Simulation summary

TiZr2VN4 (P4mm) by MACE-MPA-0 (machine-learned potential) -> G_VRH 107.9 GPa, VRH-averaged elastic modulus E 279.9 GPa, stiffness matrix element C11 396.2 GPa, stiffness matrix element C12 186.8 GPa, stiffness matrix element C13 138.4 GPa, stiffness matrix element C33 360.2 GPa
AlN (Fm-3m), at 10 GPa by LAK -> G_VRH 277.0 GPa, VRH-averaged elastic modulus E 645.0 GPa, H − HWZ 83.46 meV per atom; vs lab value: AlN (P63mc) at ambient pressure: shear modulus 130 GPa, Young's modulus 350 GPa (typical value)